Computed values

| Compound | Symmetry | Case | Theory | Remark | Isotropic part of the ¹³⁹La hyperfine tensor [MHz] | Anisotropic HF constant b of ¹³⁹La (defined by A∥ = a + 2b) [MHz] |
|---|---|---|---|---|---|---|
| hexagonal La2O3 | P-3m1 | Mn on La's site, charge -1, spin 5/2, about C3v symmetry, nucleus: La with 7 O at 2.39 to 2.73 Å, 5.83 Å from the atom with the most spin, mean of 3 alike | r²SCAN on HSE06 geometries | hardly checked against measurements for such a metal; the isotropic part lacks core polarization | 0.52 | 0.12 |